First-principles data

a-GeS2, reaction S-S + CH3OH → S-OCH3 + H-S of one molecule with one S-S bond, at one 2.05 Å bond picked as typical, with the attacked S bonded to 1 S and 1 Ge, and the leaving S to 1 S and 1 Ge at an angle of 93° to the bond, with the molecule beside it, before it reacts; r2SCAN+rVV10 (remark: a learned potential made the glass); net charge on the attacked S by Bader partitioning -0.31 e; Bader charge of the leaving sulfur -0.35 e; Bader effective charge of the O atom originating from the molecule -1.19 e; net Bader charge on the transferring H 0.62 e